DFT results

Task: estimate the strained cells' stresses (r2SCAN+rVV10) result for Ba2TaAs3 in Pnma (temperature: 300, carriers: electrons, doping: 19).
Answer: longitudinal modulus, as AMSET was given it 73 GPa

Task: estimate the strained cells' stresses (r2SCAN+D4) result for Lu₆Te₁₅Y₄ in No. 12 (temperature: 300, carriers: electrons, doping: 19).
Answer: longitudinal modulus, as AMSET was given it 50 GPa